Calculated properties

| formula | space group | system | theory | remark | result |
|---|---|---|---|---|---|
| Fe7Pt8Ni | Cmmm | -3% biaxial strain in the (001) plane | PBEsol | - | N(E) within ~0.4 eV of E_F 0.916 states/eV per atom; electron spin polarization in an energy window around E_F -28.71 %; highest spin moment of any atom 2.842 Bohr magnetons; strain energy E_s 37.80 meV per atom; average in-plane stress (tensile positive) -15.15 GPa |
| Mg2TiSiO6 | R3 | - | PBE | - | formation energy -2.82 eV atom⁻¹ |
| cubic Sn3Sr4 | I-43d, No. 220 | - | PBE | - | lowest Γ-point phonon frequency excluding acoustic modes (imaginary reported as negative) 33.00 cm-1 |
| spinel Ga2MgO4 | - | - | PBE | - | Hill-averaged shear modulus G_H 75.61 GPa; E_Hill 196.4 GPa; total energy with respect to the Imma structure 5.61 meV per atom; Hill-averaged Poisson ratio 0.299; isotropic aggregate V_P 7.246 km s⁻¹ |
| B6N5As | Cm | - | PBEsol | - | formation energy -0.65 eV atom⁻¹ |
| orthorhombic CSi5Sn2 | Cmm2, No. 35 | -3% [100] uniaxial strain | PBE0 | - | computed VBM–CBM gap 0.00 eV |
| hexagonal BiIn3Ni8 | P-6m2, No. 187 | 1.5 GPa | PBE | - | N(E) within ~0.4 eV of E_F 0.735 states/eV per atom |
| trigonal CrMoN2 | P3m1, No. 156 | P3m1 chemical order, 19% hetero-pairs | MACE-MPA-0 (machine-learned potential) | - | E_rel (reference: P3m1 ordering, 12% unlike pairs) 5.039 meV per atom |
| LaTl2 | P63/mmc | - | PBE+D3(BJ) | - | formation energy -0.34 eV atom⁻¹ |
| hexagonal Fe3LaSi2 | P6/mmm, No. 191 | without spin polarization | LDA | - | computed VBM–CBM gap 0.00 eV |
| trigonal HgSeTeZn | P3m1, No. 156 | - | LDA | doubtful: it includes the strain energy of another functional's geometry | formation energy -0.32 eV atom⁻¹ |
| orthorhombic HfO8Ti2Zr | C222, No. 21 | - | revPBE | - | computed VBM–CBM gap 2.19 eV |
| orthorhombic Mg5O6Zn | Cmmm, No. 65 | (001)-plane biaxial strain: +1% | PBEsol | without LO-TO splitting | top zone-centre optical mode 551 cm-1 |
| WC-type MoN | P-6m2 | - | r2SCAN+rVV10 | - | N(E) within ~0.2 eV of E_F 0.522 states/eV per atom |
| tetragonal perovskite O3PbTi | - | (110) in-plane biaxial strain of -3.6%, no out-of-plane cell relaxation | vdW-DF-cx | - | hole effective mass (harmonic mean over directions) 0.489 m_0 |
| tetragonal AlNbO8Zr2 | I-4, No. 82 | - | CHGNet 0.3.0 (machine-learned potential) | - | cell volume per atom 11.1 Å^3/atom |